adsorbate-free Ta(110), surface Ta atom (bonded to H and 10 Ta; level with the adsorbate-free surface's top heavy atom) beside reacted Ru(EtCp)2 (split into C14H17Ru (on Ta) and H (on Ta)), θ = 0.81 nm⁻² / PBEsol ΔSCF on r2SCAN+rVV10 geometries (remark: its lab check passed, but had no case like this; other products may be lower) / BE(Ta 4f7/2) relative to the Fermi edge with single-line experimental calibration 21.97 eV / Ta 4f7/2 binding energy shift relative to the substrate peak 0.41 eV